Calculated properties

crystal & symmetry & system & method & result \\
\hline
arsenic dioxide & No. 62 & (100)-oriented surface, terminated by O (out of 3 O) over As, 2 O (out of 3 O) and As & r²SCAN+rVV10 & cleavage energy 62.8 meV/Å²; offset of occupied surface levels above the VB edge 0.39 eV; directionally averaged tensile surface stress 0.0 N/m \\
tin monoxide & No. 64 & (001)-oriented surface, terminated by Sn over O & r²SCAN+rVV10 & cleavage energy 26.1 meV/Å²; directionally averaged tensile surface stress 0.0 N/m \\
Mn(H$_2$PO$_4$)$_2$·2H$_2$O & No. 14 & (100)-oriented surface, terminated by 2 H (out of H$_2$O) over half a plane of O, H, O (out of H$_2$O) and HO$_2$ & r²SCAN+U+rVV10 & cleavage energy 45.4 meV/Å²; directionally averaged tensile surface stress 0.9 N/m \\
BaSrZn$_3$ & No. 63 & (010)-oriented surface, terminated by Ba over Zn & r²SCAN+rVV10 & cleavage energy 37.8 meV/Å²; directionally averaged tensile surface stress 0.5 N/m \\
beta-vanadium pentoxide & - & (001)-oriented surface, terminated by half a plane of O over O & r²SCAN+rVV10 & cleavage energy 25.5 meV/Å²; directionally averaged tensile surface stress 0.2 N/m \\
AgNbO(SeO$_3$)$_2$ & No. 63 & (100)-oriented surface, terminated by Se over O & r²SCAN+rVV10 & cleavage energy 39.1 meV/Å²; directionally averaged tensile surface stress 0.2 N/m \\
In$_2$SiF$_6$ & No. 69 & (001)-oriented surface, terminated by In over 2 F & r²SCAN+rVV10 & cleavage energy 15.4 meV/Å²; directionally averaged tensile surface stress 0.0 N/m \\
BiAsSe & No. 12 & (001)-oriented surface, terminated by Se over Bi & r²SCAN+rVV10 & cleavage energy 29.0 meV/Å²; directionally averaged tensile surface stress 0.1 N/m \\
La$_2$Te$_5$ & No. 63 & (010)-oriented surface, terminated by 2 Te over La & r²SCAN+rVV10 & cleavage energy 21.9 meV/Å²; directionally averaged tensile surface stress 0.0 N/m \\
tin disulfide & No. 194 & (0001)-oriented surface, terminated by S over Sn & r²SCAN+rVV10 & cleavage energy 10.1 meV/Å²; directionally averaged tensile surface stress -0.1 N/m \\
AuNb$_4$P$_2$S$_{20}$ & No. 15 & (100)-oriented surface, terminated by 3 S over S & r²SCAN+rVV10 & cleavage energy 19.0 meV/Å²; directionally averaged tensile surface stress 0.0 N/m \\
InAsSe$_3$ & No. 36 & (010)-oriented surface, terminated by Se over Se and As & r²SCAN+rVV10 & cleavage energy 18.3 meV/Å²; directionally averaged tensile surface stress 0.1 N/m \\
phosphorus & No. 53 & (010)-oriented surface, terminated by P over P & r²SCAN+rVV10 & cleavage energy 20.8 meV/Å²; directionally averaged tensile surface stress -0.3 N/m \\
tantalum nickel sulfide & No. 63 & (010)-oriented surface, terminated by 2 S over 2 S and S & r²SCAN+rVV10 & cleavage energy 20.5 meV/Å²; directionally averaged tensile surface stress 0.1 N/m \\
SiAsSe3 & R-3 & (0001) surface, ending in 3 Se over Si & r²SCAN+rVV10 & cleavage energy 15.1 meV/Å²; directionally averaged tensile surface stress 0.0 N/m \\
tin monosulfide & No. 63 & (010)-oriented surface, terminated by Sn over S & r²SCAN+rVV10 & cleavage energy 14.1 meV/Å²; directionally averaged tensile surface stress -0.1 N/m \\
Ta$_2$PtS$_6$ & No. 12 & (20-1)-oriented surface, terminated by S over 2 S & r²SCAN+rVV10 & cleavage energy 24.4 meV/Å²; directionally averaged tensile surface stress 0.1 N/m \\
Pd$_2$Se$_3$ & No. 63 & (010)-oriented surface, terminated by 2 Se over Se & r²SCAN+rVV10 & cleavage energy 21.1 meV/Å²; directionally averaged tensile surface stress 0.1 N/m \\
nickel phosphorus trisulfide & No. 12 & (001)-oriented surface, terminated by 3 S over P & r²SCAN+rVV10 & cleavage energy 19.6 meV/Å²; directionally averaged tensile surface stress 0.0 N/m \\
Te$_2$SO$_7$ & No. 31 & (010)-oriented surface, terminated by half a plane of O over S, 2 O, half a plane of O and 2 Te & r²SCAN+rVV10 & cleavage energy 48.4 meV/Å²; unoccupied surface-state position below the conduction band edge 0.21 eV; directionally averaged tensile surface stress 0.0 N/m \\
mercury(II) iodide nitrate & No. 62 & (001)-oriented surface, terminated by I over 2 O & r²SCAN+rVV10 & cleavage energy 13.8 meV/Å²; directionally averaged tensile surface stress 0.1 N/m \\
Pt$_2$Te$_3$ & No. 166 & (0001)-oriented surface, terminated by Te over Pt, Te, Te and Pt & r²SCAN+rVV10 & cleavage energy 31.7 meV/Å²; directionally averaged tensile surface stress 1.1 N/m \\
platinum diselenide & No. 166 & (0001)-oriented surface, terminated by Se over Pt, Se and Se & r²SCAN+rVV10 & cleavage energy 22.6 meV/Å²; directionally averaged tensile surface stress 0.1 N/m \\
MnTa$_2$Se$_6$ & No. 12 & (20-1)-oriented surface, terminated by Se over 2 Se & r²SCAN+rVV10 & cleavage energy 25.4 meV/Å²; directionally averaged tensile surface stress 0.0 N/m \\
CdI2-type cobalt(II) bromide & - & (0001)-oriented surface, terminated by Br over Co & r²SCAN+U+rVV10 & cleavage energy 15.0 meV/Å²; directionally averaged tensile surface stress 0.0 N/m \\
MnTiS$_4$ & No. 10 & (001)-oriented surface, terminated by 2 S over MnTi & r²SCAN+rVV10 & cleavage energy 20.2 meV/Å²; directionally averaged tensile surface stress 0.0 N/m \\
beta′-arsenic telluride & No. 11 & (001)-oriented surface, terminated by 8 Te over As & r²SCAN+rVV10 & cleavage energy 21.8 meV/Å²; directionally averaged tensile surface stress 0.2 N/m \\
HfTe & P4/nmm & (001) surface, ending in Te over Hf & r²SCAN+rVV10 & cleavage energy 33.3 meV/Å²; directionally averaged tensile surface stress 0.4 N/m \\
YOCl & R-3m & (0001) surface, ending in Cl over Y & r²SCAN+rVV10 & cleavage energy 13.5 meV/Å²; directionally averaged tensile surface stress 0.0 N/m \\
MnMo$_2$F$_{12}$ & No. 2 & (001)-oriented surface, terminated by F over F and F & r²SCAN+U+rVV10 & cleavage energy 16.9 meV/Å²; directionally averaged tensile surface stress 0.1 N/m \\
TaNiS$_5$ & No. 63 & (010)-oriented surface, terminated by S over 4 S & r²SCAN+rVV10 & cleavage energy 21.6 meV/Å²; directionally averaged tensile surface stress 0.1 N/m \\
In$_2$(C$_2$O$_4$)(SeO$_3$)$_2$·4H$_2$O & No. 2 & (010)-oriented surface, terminated by H over O & r²SCAN+rVV10 & cleavage energy 20.8 meV/Å²; directionally averaged tensile surface stress 0.2 N/m \\